Calculated properties

Task: estimate the rev-vdW-DF2 result for the reaction hfac* → CF3C(O)CC(CF3)O* + H* on Ru(0001) (hfac: hexafluoroacetylacetonate).
Answer: C-H separation at the saddle point for the dissociating bond 1.61 angstrom, rigid-slab imaginary frequency at the first-order saddle point, given as a positive number 866 cm-1, q_ads(TS), net Bader charge -1.36 e and ZPE correction to the forward barrier -0.17 eV